compound	space group	case	theory	remark	highest phonon wavenumber at q = 0 (without LO–TO splitting) [1/cm]
Al2InP3	I-4m2	+3% uniaxial strain along [001]	r²SCAN	without LO-TO splitting	442
Ca2LaO3	P-3m1	-	GGA-PBEsol	without LO-TO splitting	470
ordered CdSe0.5Te0.5	P3m1	-	GGA-PBEsol	without LO-TO splitting	175
Sr2Au	Fm-3m	-	N12	without LO-TO splitting	116
TaSe2	R-3m	+2.25% shear strain between [1-100] and [11-20]	r2SCAN+D3(BJ)	without LO-TO splitting	269
Al2SrBa2As4	C2/m	-	r²SCAN	without LO-TO splitting	374
HgF	I4/mmm	-	r2SCAN+D3(BJ)	without LO-TO splitting	344
ThLi2K2S4	C2/m	-	SevenNet-l3i5 (machine-learned potential)	without LO-TO splitting	390
FeVNb	Imma	+2.4% biaxial strain in the (010) plane	PET-OMat-S (machine-learned potential)	without LO-TO splitting	347
MgIn3	I4/mmm	on the lattice of TiIn3	r²SCAN	without LO-TO splitting	230
AlLaSe2	P2_1	-	PET-MAD-S 1.6 (machine-learned potential)	without LO-TO splitting	311
AgPd2B	R3m	-	GGA-PBEsol	without LO-TO splitting	550
CaHfN2	R-3m	-	r²SCAN	without LO-TO splitting	637
AlB2N3	P3m1	-1% biaxial strain in the (11-20) plane	GGA-PBEsol	without LO-TO splitting	1184
Nb2Hf2C3N	Pmmm	-	GGA-PBEsol	without LO-TO splitting	698
Sr2Ba2P2O	I4/mmm	+2% biaxial strain in the (001) plane	r²SCAN	without LO-TO splitting	304
Te2Se	P6_3mc	+3% uniaxial strain along [1-100], other dimensions held	rVV10	without LO-TO splitting	173
SrBa2S3	P-3m1	-	WC	without LO-TO splitting	248
TiZrHfS6	P3m1	-1.5% uniaxial strain along [11-20]	rVV10	without LO-TO splitting	350
AlGa2As3	P6_3mc	-	GGA-PBEsol	without LO-TO splitting	374
Ag3PS4	P-43m	+0.5% biaxial strain in the (111) plane	HSE	without LO-TO splitting	502
Sn2Pb2MgSe5	Imm2	-	r²SCAN	without LO-TO splitting	212
AlTaCd2B8	P6/mmm	-	GGA-PBEsol	without LO-TO splitting	908
ZnNiY2	P4/mmm	-	MACE-MPA-0 (machine-learned potential)	without LO-TO splitting	138
Cd2AsI	I-42d	-	GGA-PBEsol	without LO-TO splitting	245
BeZnSi2P4	I-4	-	r²SCAN	without LO-TO splitting	558
SnCdCuAgSeS3	P1	+3% biaxial strain in the (010) plane	r²SCAN	without LO-TO splitting	306
RuMo2Nb3	P4/mmm	-	GGA-PBEsol	without LO-TO splitting	257
CClF3	Cmc21	at 2 GPa	r2SCAN+D3(BJ)	without LO-TO splitting	1169
Rh3NiAl4	P4/mmm	-	GGA-PBEsol	without LO-TO splitting	416
SrBaSeSO8	P3m1	-	GGA-PBEsol	without LO-TO splitting	1140
NiCo2W	I4/mmm	-	EAM (force field)	doubtful: it relaxed to a cell whose proportions differ from the given one's by over 8%; without LO-TO splitting	289